When CuV3O8 [C2/m] (under biaxial strain of -0.5% in the (010) plane) is calculated with hybrid DFT (HSE06) (remark: doubtful), the theoretical smallest direct gap is 2.669 eV and the largest spin moment on one atom is 0.967 μB.

When NaZn4As3 [R-3m] is calculated with vdW-DF-C09 (remark: doubtful: the gap is so narrow that the bands may be crossed or inverted), the theoretical smallest direct gap is 0.028 eV.

We ran vdW-DF-cx on YAuSTe [R-3m] (remark: doubtful: the gap is so narrow that the bands may be crossed or inverted) and found that its theoretical smallest direct gap is 0.051 eV.

When BaSrBi4O12 [C2/m] (under biaxial strain of +1.6% in the (001) plane) is calculated with hybrid DFT (HSE06), the theoretical smallest direct gap is 2.725 eV.

We ran LDA (VWN) on Cs2K2HgSb2 [R-3m] and found that its theoretical smallest direct gap is 0.822 eV.

We ran MVS on WOBrCl3 [P1] and found that its theoretical smallest direct gap is 1.927 eV.

We ran hybrid DFT (HSE06) on cubic In2Ge2O7 (under biaxial strain of -0.75% in the (111) plane) and found that its theoretical smallest direct gap is 3.264 eV, its energy relative to the unstrained cell is 1.262 meV/atom and its mean in-plane stress, positive in tension is -2.373 GPa. Measurements on unstrained In2Ge2O7 (C2/m) find a band gap of 4.43 eV.

When Mg4WTe3O16 [C2] (under biaxial strain of -3% in the (001) plane) is calculated with RS-DDH, the theoretical smallest direct gap is 5.111 eV.